| Formula | Space group | Method | Birefringence in HSE06 | Refractive index in HSE06 | measured |
|---|---|---|---|---|---|
| SbSe2 | C2/m | HSE06, on the structure from r2SCAN+rVV10, of the electrons alone, at long wavelengths | 1.177 | 3.649 | - |
| SnO | P2₁3, cubic | HSE06, on the structure from r2SCAN+rVV10, of the electrons alone, at long wavelengths | 0.000 | 2.613 | SnO (P4/nmm): refractive index = 2.78 (at 589 nm) |
| K2Ti2O5 | C2/m | HSE06, on the structure from r2SCAN, of the electrons alone, at long wavelengths | 0.081 | 1.777 | - |
| β-SeO2 | Pmc21 | HSE06, on the structure from r2SCAN+rVV10, of the electrons alone, at long wavelengths | 0.297 | 1.945 | SeO2 (P42/mbc): size of the birefringence = 0.03 (at 589 nm), refractive index = 1.76 (at 589 nm) |
| AlN | R-3c, rhombohedral | HSE06, on the structure from r2SCAN, of the electrons alone, at long wavelengths | 0.003 | 1.847 | AlN (P63mc): refractive index = 2.1 (infrared) |
| GdBiCr₂O₆ | Pmn2₁, orthorhombic | HSE06, on the structure from r2SCAN, of the electrons alone, at long wavelengths | 0.010 | 2.370 | - |
| TiO(SeO₃) | Pc, monoclinic | HSE06, on the structure from r2SCAN+rVV10, of the electrons alone, at long wavelengths | 0.147 | 2.071 | - |
| β-SnS | Cmcm, orthorhombic | HSE06, on the structure from rev-vdW-DF2, of the electrons alone, at long wavelengths | 0.909 | 3.945 | SnS (orthorhombic): refractive index = 3.6 (single crystal, infrared, extrapolated to zero wavelength, excluding lattice and free-carrier parts, infrared reflection) |
| CaTa2O6 | P-31m | HSE06, on the structure from r2SCAN, of the electrons alone, at long wavelengths | 0.298 | 1.935 | - |
| PbS₂ | C2/c, monoclinic | HSE06, on the structure from r2SCAN+rVV10, of the electrons alone, at long wavelengths | 0.328 | 2.956 | - |
| TiO₂-OI | - | HSE06, on the structure from r2SCAN, of the electrons alone, at long wavelengths | 0.064 | 2.503 | size of the birefringence = 0.117 (brookite, single crystal, at 589 nm, natural mineral, gamma minus alpha), refractive index = 2.7 (brookite) |
| Gd₃Au₅O₁₂ | P-1, triclinic | HSE06, on the structure from r2SCAN, of the electrons alone, at long wavelengths | 0.195 | 2.340 | - |
| Ti₆Sn₇O₂₆ | P-42₁m, tetragonal | HSE06, on the structure from r2SCAN, of the electrons alone, at long wavelengths | 0.110 | 2.169 | - |
| CaO₂ | C2/c, monoclinic | HSE06, on the structure from r2SCAN, of the electrons alone, at long wavelengths | 0.168 | 1.725 | CaO2 (tetragonal, I4/mmm): refractive index = 1.895 (at 589 nm) |
| Sn4O3F2 | R3 | HSE06, on the structure from r2SCAN+rVV10, of the electrons alone, at long wavelengths | 0.159 | 2.366 | - |
| wurtzite BBi | - | HSE06, on the structure from r2SCAN+rVV10, of the electrons alone, at long wavelengths | 0.127 | 3.667 | - |